DFT results

Within r2SCAN meta-GGA, a Ga atom (bonded to 4 O; 3.70 Å from the defect) at interstitial H (charge -1; as H on metal; nearest metals Zn at 1.6 Å, Zn at 1.7 Å, Zn at 2.5 Å, Zn at 2.9 Å and Zn at 3.1 Å) in InGaZnO$_4$ in a low-density amorphous state at 5.53 g/cm³ (remark: not checked against measurements; a learned potential made the glass; usually not the lowest form at this charge; includes a lasting rearrangement of the glass; without the cell's charged background, about 0.2 eV higher per unit of positive charge; with the core hole its sign may differ) is found to have a Ga 1s BE shift (initial state only) vs. mean Ga BE of the defect-free film of 0.12 eV and an initial-state contribution to the Ga 1s binding energy shift, referenced to the same atom with no defect present of 0.02 eV.